r2SCAN with spin-orbit coupling gives NbIn<sub>3</sub>Te<sub>4</sub> [I-43m, no. 217] a VBM k-linear spin-splitting strength (r2SCAN+SOC) of 0.54 eV Å and a valley splitting at the valence band maximum (r2SCAN) of 0.000 meV.

r2SCAN with spin-orbit coupling predicts that PbHgZrS4 [I-4] has a VBM k-linear spin-splitting strength (r2SCAN+SOC) of 0.09 eV Å and a valley splitting at the valence band maximum (r2SCAN) of 0.000 meV.

r2SCAN with spin-orbit coupling gives InBiSe<sub>2</sub>I [R3m, no. 160] a VBM k-linear spin-splitting strength (r2SCAN+SOC) of 0.63 eV Å and a valley splitting at the valence band maximum (r2SCAN) of 0.000 meV.